DFT results

Sc4P3Te (space group P63/mmc), (10-11)-oriented surface
functional: r2SCAN
surface energy: 1.19 J/m²

Rb2Y2B2TeO10 (space group P21/c)
functional: r2SCAN
net magnetic moment: 0.00 μB per atom

Zn2SnSiAs4 (space group I-4)
functional: derived from HSE06, and from the study of doping limits (r²SCAN, against HSE06's band edges)
span between the two doping limits: 1.37 eV

V6MnGe (space group Pmna)
functional: r2SCAN
net magnetic moment: 0.03 μB per atom

Ba16Mn7TiO32 (space group C2/m)
functional: r²SCAN+U
formation energy: -2.71 eV per atom

NaMgAs (space group P4/nmm)
functional: HSE06
calculated least direct gap: 1.78 eV
calculated band gap with spin-orbit coupling: 1.68 eV

SrPb15Zr16O48 (space group Imm2)
functional: HSE06
formation energy: -2.59 eV per atom

chalcopyrite CuGaTe2
functional: an optimally tuned hybrid with spin-orbit coupling
calculated band gap: 1.24 eV
measured: band gap = 1.24 eV (chalcopyrite, direct)

Mg4ZnSe5 (space group Cmc21), (110)-oriented surface
functional: r²SCAN+rVV10
surface energy: 0.58 J/m²

ZnMnO3 (space group R-3), neutral O vacancy, O-rich
functional: r2SCAN
formation energy: 3.78 eV

BaCdAsH (space group P4/nmm)
functional: HSE06+D3
calculated least direct gap: 1.31 eV
calculated band gap with spin-orbit coupling: 1.24 eV
density: 6.26 g/cm³
energy above competing phases: 6 meV/atom

LiCuO (space group I4/mmm)
functional: an optimally tuned hybrid (PBE-based, with a spin-orbit correction)
calculated excess of the least direct gap over the band gap, by the optimally tuned hybrid: 0.70 eV

MgHg2S3 (space group Imm2), substitutional Tl impurity at the Mg site
functional: the study of a defect (r²SCAN+rVV10, against HSE06's band edges)
defect's formation energy in mid-gap, under the growth that favours it: -0.21 eV
defect's formation energy in mid-gap on its cheapest site, under the growth that favours it: -0.21 eV

Ra2AuScO4 (space group P4/mmm), (101) surface
functional: r2SCAN
surface energy: 0.88 J/m²

β-GaS
functional: vdW-DF3-opt2
net magnetic moment: 0.00 μB per atom

Ag2In2GeSe6 (space group Cc)
functional: r2SCAN
shear modulus: 16 GPa
Young's modulus: 40 GPa

W2B3 (space group Cmcm)
functional: r2SCAN
density: 14.17 g/cm³
cohesive energy: 7.09 eV/atom
states at Fermi level: 0.354 per eV per atom

BiRhTe (space group P213)
functional: r²SCANh
volume: 23.3 Å³ per atom

Ca3GeO (space group Pnma)
functional: r2SCAN
formation energy: -1.74 eV per atom

CdBeSe2 (space group Pna21)
functional: r2SCAN
volume: 22.2 Å³ per atom

LiHoW2O8 (space group C2/c)
functional: r2SCAN
volume: 11.6 Å³ per atom

Zr5Ge2C3 (space group R-3m)
functional: r2SCAN
net magnetic moment: 0.00 μB per atom

Pd2Al (space group Pnma), interstitial H atom
functional: r2SCAN
binding energy of one added H atom: -0.42 eV
volume that one added H atom takes up: 3.1 Å³
change of the cell's net moment with one H atom added: 0.00 μB

RbNa3Tl (space group Cmmm)
functional: r²SCAN+rVV10
remark: the magnetic order is undecided
largest atomic moment: 0.08 μB
magnetisation: 0.00 T
size of the spin polarisation at Fermi level: 28 %

CaLaCu4 (space group Imm2), no spin
functional: r2SCAN
volume: 19.1 Å³ per atom

Mg2RuZn3 (space group R-3m)
functional: r2SCAN
net magnetic moment: 0.00 μB per atom

Hg2BeTe3 (space group Cmc21), (100)-oriented surface
functional: r2SCAN
remark: on (100), next to Hg and Te
barrier to splitting gaseous H2 in r2SCAN: 1.472 eV
energy of H2's fragments side by side in r2SCAN: 1.13 eV
transition-state energy for splitting H2 in r2SCAN: 1.47 eV

Zr4Ga2S (space group Pbam)
functional: r2SCAN
density: 6.13 g/cm³
energy above competing phases: 233 meV/atom
cohesive energy: 5.24 eV/atom
states at Fermi level: 0.78 per eV per atom

SeF4 (space group P212121)
functional: evGW0
calculated band gap: 8.70 eV

In4BiTe2 (space group I41/amd), (111)-oriented surface
functional: r²SCAN+rVV10
surface energy: 0.37 J/m²

LiRuGe4 (space group I4/mcm)
functional: r2SCAN
density: 6.96 g/cm³
energy above competing phases: 49 meV/atom
cohesive energy: 4.09 eV/atom
states at Fermi level: 0.28 per eV per atom

SrCa2Al2O6 (space group R-3m)
functional: r²SCAN+rVV10
net magnetic moment: 0.00 μB per atom